Simulation summary

Crystal & Symmetry & Case & Functional & Result \\
\hline
KOH·H$_{2}$O & Pmm2, no. 25 & - & r2SCAN+rVV10 & ρ 1.85 g/cm3; energy relative to competing phases 44 meV per atom; cohesive energy E$_{c}$ 3.56 eV/atom \\
Al$_{2}$Be$_{3}$EuO$_{7}$ & Cm, no. 8 & - & r2SCAN meta-GGA & E$_{form}$ -3.1 eV/atom \\
CoNiO$_{2}$ & R-3m, no. 166 & start: r²SCAN & DFT (r2SCAN) & r2SCAN mean-field band gap underlying one-shot GW 0.85 eV \\
Li2HfTeO6 & R3 & - & HSE06 hybrid DFT & computed smallest valence-to-conduction band separation at the same k-point 5.63 eV \\
Ba2RhTaSe6 & P-3m1 & - & r2SCAN+rVV10 & ρ 6.64 g/cm3; energy relative to competing phases 18 meV per atom; cohesive energy E$_{c}$ 4.90 eV/atom \\
Eu$_{2}$PbCaSe$_{4}$ & Pmmm, no. 47 & - & r2SCAN meta-GGA & bulk modulus B 48 GPa \\
Na2CeF6 & P321 & - & r2SCAN meta-GGA & magnetic moment per atom 0.0 μB per atom \\
Ba$_{3}$GeSi$_{2}$O$_{9}$ & P1, no. 1 & - & r2SCAN meta-GGA & ρ 4.37 g/cm3; energy relative to competing phases 34 meV per atom; cohesive energy E$_{c}$ 5.95 eV/atom \\